Computed values

the aqueous oxidation of the Ge-Ge bond of GeH2(GeH3)-GeH3 (a cluster model of germanium) by HOCl (3 further explicit waters, etchant at 1 mol/L, one-step oxidation) was studied in ωB97M-V/SMD//B3LYP-D4 (remark: this method missed its lab check), where its electronic energy ΔE of the prereaction complex referenced to the free reactants equals -26.1 kJ mol⁻¹, its electronic energy of the transition state relative to the separated reactants (2 Ge-O bonds form, Ge-Ge breaks, O-Cl breaks and H transfer) equals 96.2 kJ/mol and its E_elec(PC) rel. to isolated reactants equals -324.7 kJ mol⁻¹.
the aqueous cleavage of the Si-O bond of Si(CH(CH3)2)(OH)2-OSiH3 (a cluster model of a low-k film or a silane's monolayer) by HF2⁻ (associative attack at 1 molar etchant, with 3 more water molecules included explicitly) was studied in ωB97M-V/SMD//B3LYP-D4 (remark: this method missed its lab check), where its electronic energy ΔE of the prereaction complex referenced to the free reactants equals -48.1 kJ mol⁻¹, its electronic energy ΔE of the first TS (formation of the silicon-fluorine bond) with the isolated reactants as zero equals -16.0 kJ mol⁻¹, its ΔE_elec of the intermediate (adduct) vs. separated reactants equals -24.9 kJ mol⁻¹, its relative electronic energy of transition state 2 (Si-O scission and H transfer, separated reactants as zero) equals -19.9 kJ mol⁻¹ and its E_elec(PC) rel. to isolated reactants equals -51.7 kJ mol⁻¹.
H3PO4-assisted hydrolysis of the Si–N bond of Si(OH)-NH at a corner of the Si4(NH)6 cage (silicon nitride cluster model, other corners H-terminated) in aqueous solution (associative attack at 1 molar etchant, with 3 more water molecules included explicitly) was studied in ωB97M-V/SMD//B3LYP-D4 (remark: this method missed its lab check), where its electronic energy ΔE of the prereaction complex referenced to the free reactants equals -81.6 kJ mol⁻¹, its electronic energy ΔE of the first TS (formation of the silicon-oxygen bond) with the isolated reactants as zero equals -57.3 kJ mol⁻¹, its ΔE_elec of the first intermediate (adduct) vs. separated reactants equals -105.5 kJ mol⁻¹, its electronic energy of TS2 (H transfer) relative to the separated reactants equals -67.0 kJ mol⁻¹, its electronic energy of the second intermediate (adduct) relative to the isolated reactants equals -111.7 kJ mol⁻¹ and its E_el(TS3, Si–O forming) − E_el(separated reactants) equals -61.2 kJ mol⁻¹.
Within ωB97M-V/SMD//B3LYP-D4, aqueous Si-C bond breaking with water as the reactant (Si(OH)3-CH2SiH3 cluster for SiC or SiCO) (1 further explicit water, in pure water, direct path with no adduct) (remark: this method missed its lab check) is found to have an electronic energy ΔE of the prereaction complex referenced to the free reactants of -36.4 kJ mol⁻¹, an electronic energy of the transition state relative to the separated reactants (Si-O forms, Si-C breaks and H transfer) of 158.5 kJ/mol and an E_elec(PC) rel. to isolated reactants of -104.1 kJ mol⁻¹.
HF2⁻-induced splitting of SiF3-OSiF3 (SiO2 model cluster) at its Si–O bond under aqueous conditions (associative attack at 1 molar etchant, with 3 more water molecules included explicitly) was studied in ωB97M-V/SMD//B3LYP-D4 (remark: this method missed its lab check), where its electronic energy ΔE of the prereaction complex referenced to the free reactants equals -44.0 kJ mol⁻¹, its ΔE_elec of the first intermediate (adduct) vs. separated reactants equals -93.3 kJ mol⁻¹, its electronic energy of the second transition state relative to the separated reactants (Si-F forms and 4 H transfers) equals -69.4 kJ/mol, its electronic energy of the second intermediate (adduct) relative to the isolated reactants equals -130.0 kJ mol⁻¹, its ΔE_el of the Si–O bond-breaking transition state TS3 vs. separated reactants equals -95.1 kJ mol⁻¹ and its ΔE(IM3, adduct) relative to separated reactants equals -105.4 kJ mol⁻¹.
Within ωB97M-V/SMD//B3LYP-D4, the aqueous cleavage of the Al-N bond of Al(OH)2(H2O)-NHAl(OH)2(H2O) (a cluster model of AlN) by H2O2 (keeping its O-O bond) (3 further explicit waters, etchant at 1 mol/L, a path on which the metal first binds the new group) (remark: this method missed its lab check; includes the metal's uptake of water; the metal may hold too few waters; forms with a further bridge, which can be much lower, were left out) is found to have an electronic energy ΔE of the prereaction complex referenced to the free reactants of -79.5 kJ mol⁻¹, an electronic energy ΔE of the first TS (formation of the aluminum-oxygen bond) with the isolated reactants as zero of -60.0 kJ mol⁻¹, an electronic energy of the first intermediate (bond intact, new non-water ligand on the metal) relative to the separated reactants of -74.6 kJ mol⁻¹, an electronic energy of the second saddle point (2 H transferred) relative to the separated-reactant asymptote of -54.2 kJ mol⁻¹, an electronic energy ΔE of intermediate 2 measured from the isolated reactants, with the bond retained and a new non-aqua ligand on the metal of -73.0 kJ mol⁻¹ and a third-transition-state electronic energy ΔE measured from the isolated reactants (Al–N bond scission accompanied by H transfer) of -13.7 kJ mol⁻¹.
Within ωB97M-V/SMD//B3LYP-D4, neutral aqueous hydrolysis of Ti(OH)3–OTi(OH)3 (a cluster mimicking TiO2) at the Ti–O bond (microsolvated by 3 additional waters, hydrolysis in pure water) (remark: this method missed its lab check; includes the metal's uptake of water; the metal may hold too few waters; forms with a further bridge, which can be much lower, were left out) is found to have an electronic energy ΔE of the prereaction complex referenced to the free reactants of -62.1 kJ mol⁻¹, a ΔE_elec(TS, Ti–O cleavage) vs. separated reactants of -11.7 kJ mol⁻¹ and an E_elec(PC) rel. to isolated reactants of -26.0 kJ mol⁻¹.
the aqueous cleavage of the Ge-O bond of GeH(GeH3)2-OH (a cluster model of germanium) by H2O2 (keeping its O-O bond) (3 further explicit waters, etchant at 1 mol/L, associative path) was studied in ωB97M-V/SMD//B3LYP-D4 (remark: this method missed its lab check), where its electronic energy ΔE of the prereaction complex referenced to the free reactants equals -39.9 kJ mol⁻¹, its electronic energy ΔE of transition state 1 (2 hydrogen transfers and Ge–O bond formation) referenced to the free reactants equals 44.6 kJ mol⁻¹, its ΔE_elec of the intermediate (adduct) vs. separated reactants equals 40.7 kJ mol⁻¹, its electronic energy at the second saddle point (breaking Ge···O bond, 2 transfers of H) with the separated reactants taken as zero equals 41.5 kJ mol⁻¹ and its E_elec(PC) rel. to isolated reactants equals -39.4 kJ mol⁻¹.
the SiH2(OH)-Si(GeH3)3/HF2⁻ etch reaction (SiGe cluster model, Si-Si bond breaking, aqueous) (associative attack at 1 molar etchant, with 3 more water molecules included explicitly) was studied in ωB97M-V/SMD//B3LYP-D4 (remark: this method missed its lab check), where its electronic energy ΔE of the prereaction complex referenced to the free reactants equals -38.8 kJ mol⁻¹, its electronic energy ΔE of the first TS (formation of the silicon-fluorine bond) with the isolated reactants as zero equals -15.6 kJ mol⁻¹, its ΔE_elec of the first intermediate (adduct) vs. separated reactants equals -39.6 kJ mol⁻¹, its electronic energy of the second transition state (Si–Si bond breaking) with respect to the isolated reactants equals -31.0 kJ mol⁻¹, its electronic energy of the second intermediate (bond cleaved, new group on the central atom) relative to the separated reactants equals -40.2 kJ mol⁻¹ and its E_elec(TS3, H transfer) − ΣE_elec(isolated reactants) equals -24.4 kJ mol⁻¹.
Within ωB97M-V/SMD//B3LYP-D4, the wet-etch step in which aqueous HF2⁻ breaks the Si(OH)2-Si bond on a Si(100)-like edge of the H-capped Si10 cage (associative attack at 1 molar etchant, with 3 more water molecules included explicitly) (remark: this method missed its lab check) is found to have an electronic energy ΔE of the prereaction complex referenced to the free reactants of -60.2 kJ mol⁻¹, an electronic energy change from the isolated reactants to the first TS (silicon–fluorine bond formation and hydrogen transfer) of -16.8 kJ mol⁻¹, a ΔE_elec of the first intermediate (adduct) vs. separated reactants of -46.5 kJ mol⁻¹, an electronic energy of the second transition state (Si–Si bond breaking) with respect to the isolated reactants of -37.8 kJ mol⁻¹, an electronic energy of the second intermediate (bond cleaved, new group on the central atom) relative to the separated reactants of -49.0 kJ mol⁻¹ and an electronic energy of TS3 (3 H transfers) relative to the separated reactants of -25.8 kJ mol⁻¹.
Within ωB97M-V/SMD//B3LYP-D4, the aqueous cleavage of the Ge-O bond of Ge(OH)3-OSiH3 (a cluster model of SiGe's oxide) by water (helped by NH3) (associative attack at 1 molar etchant, with 3 more water molecules included explicitly) (remark: this method missed its lab check) is found to have an electronic energy ΔE of the prereaction complex referenced to the free reactants of -54.7 kJ mol⁻¹, an electronic energy change from the isolated reactants to the first TS (germanium–oxygen bond formation and hydrogen transfer) of -40.1 kJ mol⁻¹, a ΔE_elec of the intermediate (adduct) vs. separated reactants of -78.9 kJ mol⁻¹, a ΔE(TS2, Ge–O cleavage) relative to separated reactants of -42.2 kJ mol⁻¹ and an E_elec(PC) rel. to isolated reactants of -51.9 kJ mol⁻¹.
Within ωB97M-V/SMD//B3LYP-D4, the aqueous cleavage of the Si-O bond of Si(OH)3-OAl(OH)3⁻ (a cluster model of a silicate of Al) by OH⁻ (associative attack at 1 molar etchant, with 3 more water molecules included explicitly) (remark: this method missed its lab check; continuum solvation is poor at so high a charge; includes the metal's uptake of water; the metal may hold too few waters; forms with a further bridge, which can be much lower, were left out) is found to have an electronic energy ΔE of the prereaction complex referenced to the free reactants of -86.8 kJ mol⁻¹, an electronic energy ΔE of the first TS (formation of the silicon-oxygen bond) with the isolated reactants as zero of -27.4 kJ mol⁻¹, a ΔE_elec of the first intermediate (adduct) vs. separated reactants of -54.6 kJ mol⁻¹, an electronic energy of TS2 (H transfer) relative to the separated reactants of -13.5 kJ mol⁻¹, an electronic energy of the second intermediate (adduct) relative to the isolated reactants of -15.8 kJ mol⁻¹ and a ΔE_el of the Si–O bond-breaking transition state TS3 vs. separated reactants of -13.0 kJ mol⁻¹.
the aqueous cleavage of the Si-O bond of Si(OH)3-OSi(OH)3 (a cluster model of SiO2) by water (helped by NH3) (3 further explicit waters, etchant at 1 mol/L, associative path) was studied in ωB97M-V/SMD//B3LYP-D4 (remark: this method missed its lab check), where its electronic energy ΔE of the prereaction complex referenced to the free reactants equals -78.1 kJ mol⁻¹, its electronic energy change from the isolated reactants to the first TS (silicon–oxygen bond formation and hydrogen transfer) equals -33.5 kJ mol⁻¹, its ΔE_elec of the intermediate (adduct) vs. separated reactants equals -60.3 kJ mol⁻¹, its ΔE(TS2, Si–O cleavage) relative to separated reactants equals -30.1 kJ mol⁻¹ and its E_elec(PC) rel. to isolated reactants equals -64.4 kJ mol⁻¹.
Within ωB97M-V/SMD//B3LYP-D4, the aqueous cleavage of the Si-H bond of Si(AsH2)(SiH3)(OH)-H (a cluster model of silicon with arsenic) by F⁻ (3 further explicit waters, etchant at 1 mol/L, associative path) (remark: this method missed its lab check) is found to have an electronic energy ΔE of the prereaction complex referenced to the free reactants of -47.2 kJ mol⁻¹, an electronic energy ΔE of the first TS (formation of the silicon-fluorine bond) with the isolated reactants as zero of -33.1 kJ mol⁻¹, a ΔE_elec of the first intermediate (adduct) vs. separated reactants of -51.6 kJ mol⁻¹, a ΔE(TS2, Si–H cleavage) relative to separated reactants of 23.6 kJ mol⁻¹, an electronic energy of the second intermediate (bond cleaved, new group on the central atom) relative to the separated reactants of 22.7 kJ mol⁻¹ and an E_elec(TS3, H transfer) − ΣE_elec(isolated reactants) of 28.5 kJ mol⁻¹.
the F⁻-assisted Si–O hydrolysis step in the aqueous etching of SiO2 (modeled by the Si(OH)F2-OSiH3 cluster) (associative attack at 1 molar etchant, with 3 more water molecules included explicitly) was studied in ωB97M-V/SMD//B3LYP-D4 (remark: this method missed its lab check), where its electronic energy ΔE of the prereaction complex referenced to the free reactants equals -53.4 kJ mol⁻¹, its electronic energy change from the isolated reactants to the first TS (silicon–oxygen bond formation and hydrogen transfer) equals -28.1 kJ mol⁻¹, its ΔE_elec of the intermediate (adduct) vs. separated reactants equals -65.9 kJ mol⁻¹, its relative electronic energy of transition state 2 (Si-O scission and H transfer, separated reactants as zero) equals -37.7 kJ mol⁻¹ and its E_elec(PC) rel. to isolated reactants equals -57.8 kJ mol⁻¹.
the aqueous-phase reaction of the OH⁻ anion with the cyclic silicon nitride cluster Si(NH2)2NH(SiH2NH)2 that breaks the Si–N bond of Si(NH2)2-NH (associative attack at 1 molar etchant, with 3 more water molecules included explicitly) was studied in ωB97M-V/SMD//B3LYP-D4 (remark: this method missed its lab check), where its electronic energy ΔE of the prereaction complex referenced to the free reactants equals -37.3 kJ mol⁻¹, its electronic energy ΔE of the first TS (formation of the silicon-oxygen bond) with the isolated reactants as zero equals -12.8 kJ mol⁻¹, its ΔE_elec of the first intermediate (adduct) vs. separated reactants equals -50.8 kJ mol⁻¹, its electronic energy of TS2 (H transfer) relative to the separated reactants equals -28.2 kJ mol⁻¹, its electronic energy of the second intermediate (adduct) relative to the isolated reactants equals -60.3 kJ mol⁻¹ and its E_elec(TS3, H transfer) − ΣE_elec(isolated reactants) equals -10.2 kJ mol⁻¹.